DFT results

With SevenNet-0 (machine-learned potential), we obtain for the (010) La2RhSn4 surface in Amm2 (slab thickness = 11.5 Å) a surface energy per unit area of 0.79 J m-2.
With SCAN+rVV10, we obtain for the (100) MgHgTe2 surface in Pmn2_1 (slab thickness = 4.6 Å) (remark: doubtful: it includes the strain energy of another functional's geometry) a surface energy per unit area of 0.29 J m-2.